Computed values

r2SCAN gives B on an interstitial site of the Si-terminated NiSi2(111) / N-terminated TiN(111) coincidence interface (interfacial solute density of one atom per 0.88 nm², 7:12 surface cells in coincidence at 10.9°, TiN side strained by -2.8% and -2.8%) (remark: not checked against measurements; an idealized interface, with no sites tried inside the TiN; the conductor would break within itself first; the fracture surfaces are metastable) a bulk-to-free-surface segregation energy of an interstitial solute, bulk NiSi2 to NiSi2 fracture surface (negative ⇒ segregation favoured) of -3.17 eV.